DFT results

When TlFeScCl<sub>6</sub> (C2, #5) is calculated with r2SCAN+U+rVV10, the formation energy is -1.74 eV per atom. We ran r²SCAN on Ti<sub>2</sub>Ir<sub>2</sub>BiSb (Pm, #6) and found that its splitting of the top two valence bands is 0.00 eV. When LaBi3S6 (P21/m) is calculated with r2SCAN+rVV10, the density-of-states mass of conduction electrons is 1.6 m_e, the effective density of states in the conduction band at 300 K is 4.9e+19 cm⁻³, the spacing of the two lowest CBs is 0.26 eV, the effective hole mass is 1.3 m_e, the hole density-of-states effective mass is 1.9 m_e and the N<sub>V</sub> (300 K) is 6.7e+19 cm⁻³. When Li6CuB4O10 (P-1) is calculated with r²SCAN, the pressure derivative of the band gap is 6.5 meV/GPa, the calculated band-gap deformation potential dE_g/d ln V is -0.35 eV, the calculated direct-gap volume deformation potential a<sub>V</sub> is 1.16 eV, the log-log slope of magnetic moment versus volume is 0.06 and the bulk modulus B is 53.6 GPa. When K<sub>3</sub>PaSe<sub>4</sub> (Cmmm, #65) is calculated with r2SCAN+rVV10, the effective mass of electrons is 9.00 m_e. When C16H19BrN2O (P-1) is calculated with HSE06, the calculated band-gap energy is 4.22 eV. We ran r2SCAN+U on LiFe<sub>3</sub>O<sub>4</sub> (P-1, #2) and found that its effective electron mass at 2° to the [10−1] direction is 3.8 m_e, its effective electron mass at 9° to the [1−10] direction is 8.9 m_e and its effective electron mass at 26° to the [111] direction is 26 m_e. When YGa3Si (C2/m) is calculated with r²SCAN, the shortest Si–Si bond length is 2.34 Å, the shortest Ga–Ga bond length is 2.38 Å and the Y–Ga nearest-neighbor distance is 2.89 Å. When Zr<sub>4</sub>PdZn<sub>3</sub> (P4/mmm, #123) is calculated with r²SCAN, the real part of the dielectric function at 633 nm is 0.75 and the optical dielectric constant (imaginary part, 633 nm) is 22. When Ag<sub>2</sub>BiSbSe<sub>4</sub> (Imma, #74) is calculated with r²SCAN, the volume per atom is 24.4 Å3/atom. We ran r²SCAN on BaAuIn<sub>2</sub>Sn (Imm2, #44) and found that its L* is 79, its redness (a*) is 3, its CIELAB yellow-blue coordinate b* is -2 and its C* (CIELAB color) is 4. When Sn5Se7 (C2/m) is calculated with r2SCAN+rVV10, the orbital-resolved DOS at E<sub>F</sub> for Sn 5s (eV⁻¹ per Sn atom) is 0.13, the orbital-resolved DOS at E<sub>F</sub> for Sn 5p (eV⁻¹ per Sn atom) is 0.040 and the orbital-resolved DOS at E<sub>F</sub> for Se 4p (eV⁻¹ per Se atom) is 0.18. We ran r2SCAN+SOC on V5Fe4Co (P4/mmm) and found that its orbital moment of Co for c-axis magnetisation is 0.035 μB and its orbital magnetic moment of cobalt with spins along the a axis is 0.037 μB. We ran HSE06 on Mn3Ti(PO4)4 (Pm) and found that its magnitude of the largest Mn magnetic moment within atomic spheres is 4.08 μB. When Na2Pb2US6 (#12) is calculated with r2SCAN+rVV10, the shear modulus μ is 17.7 GPa, the E-modulus is 45.1 GPa, the Poisson's ratio is 0.27, the mass density is 5.28 g cm⁻³, the bulk modulus B is 29.2 GPa and the universal anisotropy is 0.99. We ran r2SCAN+rVV10 on FrLiCdTe<sub>2</sub> (I-4m2, #119) and found that its francium electric field gradient (V<sub>zz</sub>) is -3.82 ×10²¹ V/m², its η<sub>Q</sub>(Fr) is 0.00, its lithium electric field gradient (V<sub>zz</sub>) is -0.028 ×10²¹ V/m², its η<sub>Q</sub>(Li) is 0.00, its size of the Li NMR quadrupolar coupling C<sub>Q</sub> is 0.027 MHz and its maximum lithium nuclear quadrupole resonance (NQR) frequency is 0.014 MHz. We ran r²SCAN on Ba<sub>7</sub>PtAu<sub>4</sub> (Cm, #8) and found that its number of electrons in occupied 5p states per Ba atom is 6.0, its centroid of the occupied Ba 5p PDOS (E<sub>F</sub> = 0) is -14.32 eV, its number of electrons in occupied 5d states per Pt atom is 9.5, its centroid of the occupied Pt 5d PDOS (E<sub>F</sub> = 0) is -2.89 eV, its number of electrons in occupied 5d states per Au atom is 9.9 and its centroid of the occupied Au 5d PDOS (E<sub>F</sub> = 0) is -4.67 eV. We ran r2SCAN+U on CsPu(SO4)2 (R-3) and found that its number of electrons in occupied 3p states per S atom is 1.2, its occupied S 3p band center relative to the valence band maximum is -7.92 eV, its number of electrons in occupied 2p states per O atom is 4.8 and its occupied O 2p band center relative to the valence band maximum is -4.59 eV. We ran r2SCAN+U shifted to the HSE06 gap on CaBiMnO5 (#14) and found that its refractive index n for 589 nm light polarised nearly normal to the b–c plane is 2.10, its RI at 589 nm (3° from the c axis) is 2.22 and its refractive index for 589 nm light polarised parallel to the b-axis is 2.29. We ran r²SCAN on HfCo2P2 (I4/mmm) and found that its imaginary part of the interband dielectric function at 3 eV is 13 and its imaginary part of the interband dielectric function at 5 eV is 9.4. When CaCl<sub>2</sub>·4H<sub>2</sub>O (P-1, #2) is calculated with r2SCAN+rVV10, the density-of-states mass of conduction electrons is 0.44 m_e, the effective density of states in the conduction band at 300 K is 7.4e+18 cm⁻³, the spacing of the two lowest CBs is 1.35 eV, the effective hole mass is 4.0 m_e, the hole density-of-states effective mass is 6.3 m_e and the N<sub>V</sub> (300 K) is 4e+20 cm⁻³. We ran r²SCAN on Na6WN4 (P63mc) and found that its formation energy is -0.45 eV per atom. When Pd<sub>6</sub>BiSe<sub>2</sub> (I4mm, #107) is calculated with r²SCAN, the imaginary part of the interband dielectric function at 3 eV is 7.8 and the imaginary part of the interband dielectric function at 5 eV is 5.3. When Sc<sub>4</sub>Pt<sub>2</sub>Ga<sub>5</sub> (P2/m, #10) is calculated with r²SCAN, the ρλ product along the least favorable axis is 27.8 ×10⁻¹⁶ Ω m². When YHfZn17 (R3m) is calculated with r²SCAN, the bulk modulus B is 104 GPa. When LiGd<sub>2</sub>FeO<sub>6</sub> (R-3, #148) is calculated with r2SCAN+U, the spacing between the uppermost valence band and the next one of like spin is 0.31 eV. When La2GeTe (R-3m) is calculated with r2SCAN+rVV10, the orbital-resolved DOS at E<sub>F</sub> for La 5d (eV⁻¹ per La atom) is 0.069, the orbital-resolved DOS at E<sub>F</sub> for La 4f (eV⁻¹ per La atom) is 0.018, the orbital-resolved DOS at E<sub>F</sub> for Ge 4s (eV⁻¹ per Ge atom) is 0.00, the orbital-resolved DOS at E<sub>F</sub> for Ge 4p (eV⁻¹ per Ge atom) is 0.12, the orbital-resolved DOS at E<sub>F</sub> for Te 5s (eV⁻¹ per Te atom) is 0.00 and the orbital-resolved DOS at E<sub>F</sub> for Te 5p (eV⁻¹ per Te atom) is 0.037. When Y<sub>6</sub>AlTe<sub>5</sub> (C2/m, #12) is calculated with r2SCAN+rVV10, the DOS at the Fermi level (SOC included) is 0.44 per eV per atom. When Sr2MgCu2Zn (Ibam) is calculated with r²SCAN, the L* is 89, the redness (a*) is -6, the CIELAB yellow-blue coordinate b* is 10 and the C* (CIELAB color) is 12. When Sr3Ir4Ga4 (I-43m) is calculated with r²SCAN, the 400–700 nm absorption cross section per volume of a sphere in water in the small-particle limit is 26 μm²/μm³ and the 700–1350 nm absorption cross section per volume of a sphere in water in the small-particle limit is 7.3 μm²/μm³. We ran r2SCAN shifted to the HSE06 gap on La<sub>2</sub>GdB<sub>10</sub>O<sub>19</sub> (C2, #5) and found that its static refractive index n(0) is 1.73, its high-frequency dielectric constant is 2.99, its optical constant n at 589 nm is 1.75, its long-wavelength refractive-index anisotropy is 0.050, its optical birefringence at 589 nm is 0.053 and its constringence is 53. We ran r²SCAN on La<sub>6</sub>Ru<sub>2</sub>Ga (C2/m, #12) and found that its L* is 81, its redness (a*) is -2, its CIELAB yellow-blue coordinate b* is 1 and its C* (CIELAB color) is 2.